Simulation summary

compound	symmetry	case	functional	remark	result
6R-calcium disilicide (11-20) surface	R-3m, no. 166	7.8 Å film	DFT-PBE	-	DOS within ~0.2 eV of EF 0.293 states/eV per atom
CaF2-type platinum dialuminide (111) surface	-	6.8 Å film	PW91	doubtful	DOS within ~0.2 eV of EF 0.412 states/eV per atom
Ti2AlC MAX phase	P63/mmc	-	DFT-PBEsol	-	DOS within ~0.2 eV of EF 0.342 states/eV per atom
hexagonal NbSiC2 (11-20) surface	P63mc, no. 186	4.8 Å film	DFT-PBE	doubtful: the average over energy may be far from the value at the Fermi level itself, and can even change the other way	DOS within ~0.2 eV of EF 0.224 states/eV per atom
MnP (manganese phosphide)	-	(100)-oriented film, about 10 Å thick, with B for the outermost P	DFT-PBEsol	-	DOS within ~0.2 eV of EF 0.632 states/eV per atom; spin polarisation near the Fermi level -18.45 %; largest single-site spin moment (m_max) 1.832 μB
monoclinic Au3In2Sb	C2/m, no. 12	-	DFT-PBEsol	-	DOS within ~0.2 eV of EF 0.357 states/eV per atom
tetragonal PtNi3Al4 (110) surface	P4/mmm, no. 123	8.2 Å film	DFT-PBEsol	-	DOS within ~0.2 eV of EF 0.426 states/eV per atom
RbSn3	P63/mmc	-	DFT-PBEsol	doubtful	DOS within ~0.2 eV of EF 0.483 states/eV per atom
L10 PdZn (101) surface	P4/mmm, no. 123	17.7 Å film	DFT (r2SCAN)	doubtful	DOS within ~0.2 eV of EF 0.262 states/eV per atom
MoReSe4	Pmma	sheet, 2 layers	DFT-PBE	-	DOS within ~0.2 eV of EF 0.407 states/eV per atom
rocksalt lanthanum arsenide	-	-	DFT-PBE	doubtful	DOS within ~0.2 eV of EF 0.091 states/eV per atom
Rh	Fm-3m	(001) surface, 3.8 Å film	DFT-PBE	-	DOS within ~0.2 eV of EF 2.252 states/eV per atom